* Ti$_4$P$_5$ [I4/m]: PBEsol DOS within ~0.2 eV of E$_F$ 0.413 states/eV per atom
* wurtzite MnTe [P6$_3$mc], +2% biaxial (10-10) strain at constant perpendicular cell length: PBEsol (remark: not the ground state) mean nearest-neighbour distance 2.740 Å, minimum first-shell distance around Te 2.740 Å, d$_{max}$ from Te to its first coordination shell 2.754 Å
* FePtNiCu [I-4m2]: PBEsol+DMFT largest paramagnetic-state d-shell local moment at long times 2.625 Bohr magnetons, largest equal-time local magnetic moment of any d shell 2.819 Bohr magnetons
* TiMnPtZn [I-4m2]: MACE-MPA-0 (machine-learned potential) (remark: doubtful) Voigt–Reuss–Hill shear modulus 39.67 GPa, E$_{VRH}$ 109.9 GPa, Γ-point frequency of the computational cell's topmost phonon branch 234.1 cm-1, ν$_H$ 0.385, polycrystalline longitudinal elastic wave velocity v$_l$ 4.537 km s⁻¹, transverse elastic wave velocity in the polycrystal 1.963 km s⁻¹
* SnNi$_5$ [P-62m]: PBEsol bulk modulus B$_0$ 202 GPa
* ZrTa$_3$ [Fm-3m]: sX-LDA DOS within ~0.2 eV of E$_F$ 1.349 states/eV per atom, Fermi velocity averaged over the Fermi surface 5.406 10⁵ m/s
* C$_4$H$_4$N$_2$O$_3$ [P-1], external pressure of 1.5 GPa: DD-r2SCANH theoretical E$_g$ 5.10 eV
* YSc$_2$In$_2$N$_5$ [R3m], uniaxial ε_[0001] = +1.5%, ε$_⊥$ = 0: LDA theoretical E$_g$ 0.54 eV
* Sr$_3$NiAs$_2$O$_9$ [P-3m1], lattice fixed to that of Sr$_3$NiSb$_2$O$_9$: HSE06 magnetic moment per atom 0.13 Bohr magnetons per atom
* Pb$_2$Ti$_4$O$_9$F$_2$ [C2/m], -1% (010) biaxial strain: r2SCAN atomic volume 12.3 Å³ per atom
* AuTlI4 [C2/m], at 1 GPa: r2SCAN theoretical E$_g$ 0.45 eV
* C10F8 [P21/c], +2.4% uniaxial strain along [010], other dimensions held: HSE06+D3(BJ) (remark: doubtful) hole effective mass (harmonic mean over directions) 8.604 m_0
* Cd$_2$NF [I4$_1$/amd]: r2SCAN (remark: doubtful) lattice parameter c 10.96 Å
* SrTi$_3$O$_7$ [P2$_1$/m], +1% strain applied along the [100] axis: GW (G0W0@HSE06) theoretical lowest direct band-gap energy E$_{dir}$ 5.067 eV
* Ca$_4$ZnTe$_5$ [R-3m]: r2SCAN theoretical E$_g$ 1.28 eV
* C12H4P2Se2 [P-1], at 2 GPa: HSEsol theoretical E$_g$ 1.09 eV
* Cs$_2$MnF$_4$ [I4/mmm]: LDA+U magnetic moment per atom 0.71 Bohr magnetons per atom
* CuHgTlTe3 [Cm]: PBEsol Voigt–Reuss–Hill shear modulus 15.74 GPa, E$_{VRH}$ 42.21 GPa, ν$_H$ 0.341, polycrystalline longitudinal elastic wave velocity v$_l$ 2.969 km s⁻¹, transverse elastic wave velocity in the polycrystal 1.458 km s⁻¹, θ$_D$ from elastic constants 153.8 K
* BaTa$_7$O$_9$ [P4/mmm]: HSEsol DOS within ~0.4 eV of E$_F$ 0.139 states/eV per atom, Voigt–Reuss–Hill shear modulus 159.8 GPa, E$_{VRH}$ 395.8 GPa, elastic modulus C$_{11}$ 584.7 GPa, elastic modulus C$_{12}$ 111.5 GPa, elastic modulus C$_{13}$ 117.0 GPa
* PtS [F-43m]: rSCAN DOS within ~0.2 eV of E$_F$ 0.869 states/eV per atom, Fermi velocity averaged over the Fermi surface 6.204 10⁵ m/s
* NbRuAl [Amm2]: r2SCAN atomic volume 15.5 Å³ per atom
* C$_{12}$H$_4$F$_4$Cl$_2$O$_2$ [P-1], external pressure of 3 GPa: r2SCAN+D3(BJ) d$_{max}$ from C to its first coordination shell 1.385 Å, relative change in volume ΔV/V$_0$ -14.50 %
* Cd2ZnS2Se [Cmc21]: PBEsol hole effective mass (harmonic mean over directions) 0.347 m_0
* Mg$_2$SiO$_4$ [C2/m]: CAM-B3LYP theoretical lowest direct band-gap energy E$_{dir}$ 9.774 eV, median energy of optical excitations 18.18 eV [measured: Mg2SiO4 (forsterite, Pnma): band gap 8.7 eV (300 K, normal-incidence specular reflectance)]
* Fe2CrCSn [P4/mmm], -1% biaxial strain in the (001) plane: rVV10 (remark: doubtful) MAE (positive for easy axis) 0.126 meV/atom, MAE per unit volume (positive for easy-axis anisotropy) 1.700 MJ/m³, atomic orbital magnetic moment (most magnetic element) 0.014 Bohr magnetons, energy difference ΔE with respect to the unstrained lattice 2.937 meV/atom, average in-plane stress (σ$_{xx}$ + σ$_{yy}$)/2 (tensile > 0) -3.287 GPa
* BeAg2GeS4 [I-42m]: PBEsol E$_f$ -0.41 eV atom⁻¹
* Ti$_5$Zn$_2$Al [I4/mmm]: r2SCAN bulk modulus B$_0$ 118 GPa
* Gd$_2$Au$_2$In [P4/mbm]: HSE06 atomic volume 24.3 Å³ per atom
* Sr$_2$TaNO$_3$ [Immm], -1.5% (001) biaxial strain: N12 theoretical lowest direct band-gap energy E$_{dir}$ 0.699 eV
* hexagonal ZnTiO$_3$: LDA (remark: doubtful) electron effective mass m* 3.13 m_0
* Nb$_2$InO$_6$ [C2/m]: HSE06 theoretical E$_g$ 0.00 eV
* C$_{16}$H$_{28}$CuN$_2$O$_2$ [C2/c], -1.5% (100) biaxial strain: r2SCAN+D4 theoretical E$_g$ 1.25 eV